DFT results

Formula	Space group	System	Theory	Remark	Result
ordered Hf0.5Zr0.5O2	#65	Ti substitutional on Zr (Ti_Zr)	r2SCAN with HSE06 band edges	less sure for a partly filled d or f shell; the carriers may be the host's own; a charge may not be stable; the host's gap may be too narrow; this method missed its lab check	charge-state transition level (−/2−) referenced to the VBM 4.91 eV; charge-state transition level (−/2−) under the CBM 0.39 eV
tetragonal BaTiO3	P4mm	Ru on Ti's site	DFT-r2SCAN	the perfect host is probably unstable at 0 K	Q_Bader(Ru), q = +4 2.43 e; Q_Bader(Ru), q = +3 2.33 e; Q_Bader(Ru), q = +2 2.20 e; Q_Bader(Ru), q = +1 2.08 e; Q_Bader(Ru), q = 0 1.84 e; Q_Bader(Ru), q = -1 1.59 e